Simulation summary

optB88-vdW//rev-vdW-DF2 run on MoO2 adsorbed on Mo(110) precovered with 10.7 O per nm², 1.12 nm² cell (remark: the same calculation in rev-vdW-DF2 missed its lab check on clean surfaces; the layer rearranges into a higher form than its reference, and a lower one may exist; an adsorbed state may be short-lived; the layer has a lower arrangement that the search missed) finished: change in E_ads with respect to the pristine surface (positive = less strongly bound) = 2.18 eV
rev-vdW-DF2 run on H2 adsorbed on Ru(0001) precovered with 2.5 chd per nm², 1.59 nm² cell, chd: 1,3-cyclohexadiene (remark: this method missed its lab check on clean surfaces; an adsorbed state may be short-lived; it may split as it lands; the clean surface's cell may differ in width) finished: change in E_ads with respect to the pristine surface (positive = less strongly bound) = 0.25 eV